DFT results

Q: What does HSE06@PBE give for a sheet of Bi2Se2Te (+0.8% in-plane biaxial strain)?
A: The computed minimum direct band gap is 1.951 eV.

Task: estimate the hybrid DFT (HSE06) result for a sheet of MoSeTe (+1% in-plane biaxial strain).
Answer: computed minimum direct band gap 1.702 eV

Task: estimate the DFT (r2SCAN) result for InYAl4N6 in Cm, #8.
Answer: computed minimum direct band gap 2.759 eV

Task: estimate the HSE06@PBE result for a sheet of ordered MoS1.5Se0.5 (+0.5% in-plane biaxial strain).
Answer: computed minimum direct band gap 2.243 eV